First-principles data

Calculations on a (211) slab of InBe₂Hf₂ [P4/mbm, No. 127] with r²SCAN yield a surface formation energy of 2.17 J/m2.
Calculations on the (110) surface of chalcopyrite GaAlAs2 [I-42d] with r²SCAN yield a surface formation energy of 0.78 J/m2.
With r²SCAN+rVV10, we obtain for a (110) slab of GaAgTeSe [I2₁2₁2₁, No. 24] a surface formation energy of 0.42 J/m2.
With LDA, we obtain for a (100) slab of MgSc₃C [Pm3̄m, No. 221] a surface formation energy of 1.24 J/m2.
Calculations on a (001) slab of calcium carbonate (CaCO₃) [P1̄, No. 2] with r²SCAN yield a surface formation energy of 0.42 J/m2. In experiments on CaCO3 (R-3c), the surface energy is 0.23 J/m² (experimental).
With r²SCAN, we obtain for a (114) slab of Rh₄Ce₃Si₄ [Immm, No. 71] a surface formation energy of 1.35 J/m2.
With r²SCAN, we obtain for a (101) slab of TiZrN [Pmmn, No. 59] a surface formation energy of 1.93 J/m2.
With r²SCAN, we obtain for the (011) surface of Mg7Pt2Au2 [Imm2] a surface formation energy of 0.97 J/m2.
With r²SCAN, we obtain for a (113) slab of W₇Nb [P4/mmm, No. 123] a surface formation energy of 3.73 J/m2.
Calculations on the (110) surface of Nb2Al [P42/mnm] with r²SCAN yield a surface formation energy of 2.28 J/m2.
Calculations on a (112̄) slab of Ba₂GeSe₄ [P2₁/m, No. 11] with r²SCAN+rVV10 yield a surface formation energy of 0.47 J/m2.
Calculations on a (104) slab of Pd₂SrSb₂ [P4/nmm, No. 129] with r²SCAN+rVV10 yield a surface formation energy of 0.96 J/m2.
With r²SCAN, we obtain for a (101) slab of Zn₁₆Si₁₆Sb₃₁N [C2, No. 5] a surface formation energy of 0.62 J/m2.
Calculations on a (100) slab of Ti₅N₂ [C2/c, No. 15] with r²SCAN+rVV10 yield a surface formation energy of 2.59 J/m2.
Calculations on the (122) surface of W3Cr5 [Amm2] (no spin) with PBEsol yield a surface formation energy of 3.71 J/m2.
With r²SCAN, we obtain for the (201) surface of Y4Pt3Ga [Pm] a surface formation energy of 1.29 J/m2.
With r²SCAN, we obtain for the (21-30) surface of TiIrZn [P63/mmc] a surface formation energy of 1.89 J/m2.
With r²SCAN, we obtain for a (101) slab of zirconium(IV) nitride (Zr₃N₄) [C2/m, No. 12] a surface formation energy of 1.29 J/m2.
Calculations on a (001) slab of CuHfSi [Pnma, No. 62] with r²SCAN yield a surface formation energy of 2.07 J/m2.
With r²SCAN, we obtain for a (1̄31) slab of RuBe₈Cd₁₅O₂₄ [P1, No. 1] a surface formation energy of 0.85 J/m2.
Calculations on a (0001) slab of CuSr₂O₂Br [R3̄m, No. 166] with r²SCAN+rVV10 (remark: may be polar) yield a surface formation energy of 1.53 J/m2.
Calculations on a (001) slab of zinc silicate phase IV with r²SCAN yield a surface formation energy of 0.72 J/m2.
With r²SCAN, we obtain for a (001) slab of rhodium(III) oxide(II) a surface formation energy of 1.89 J/m2.
With r²SCAN, we obtain for a (001) slab of MgAg₂GeTe₄ [I4̄2m, No. 121] (remark: may be polar) a surface formation energy of 0.67 J/m2.
With r²SCAN+U, we obtain for a (022̄7) slab of hexagonal FeNaCs₂F₆ a surface formation energy of 0.38 J/m2.
Calculations on a (011) slab of Ru₂Sc₇Te₂ [Imm2, No. 44] with r²SCAN yield a surface formation energy of 0.83 J/m2.
Calculations on a (110) slab of KBiC₂O₆ [C2/c, No. 15] with r²SCAN yield a surface formation energy of 0.31 J/m2.
Calculations on a (102) slab of CZTS (Cu₂ZnSnS₄) [I4̄, No. 82] with r²SCAN+rVV10 (remark: may be polar) yield a surface formation energy of 0.73 J/m2.
Calculations on a (111) slab of ZnBa₂TeO₆ [Fm3̄m, No. 225] with PBEsol yield a surface formation energy of 0.89 J/m2.
Calculations on a (113) slab of ordered Mg₁.₅Cd₀.₅Au₃ [P2₁/m, No. 11] with r²SCAN yield a surface formation energy of 0.90 J/m2.
With r²SCAN+rVV10, we obtain for a (100) slab of diaspore (aluminum oxyhydroxide) a surface formation energy of 0.96 J/m2. In the lab, AlO(OH) (boehmite, Cmcm) shows a mean surface energy of 0.5 J/m² (surface enthalpy).
With r²SCAN, we obtain for the (11-2) surface of Ni13Ga9 [C2/m] (no spin) a surface formation energy of 1.94 J/m2.